DFT results

nitrogen substituting for oxygen in amorphous InGaZnO₄ generated with a cooling rate of 270 K/ps (O site, original bond lengths Ga–O 1.90 Å, Zn–O 1.98 and 2.05 Å, In–O 2.19 Å) was studied in HSE06 (relaxed in HSE06) (remark: a learned potential made the glass; not checked against measurements, and a related check on crystals missed; the RPA puts such levels lower in energy; one site in one model), where its transition level ε(−1/+1) measured down from the CBM equals 0.85 eV.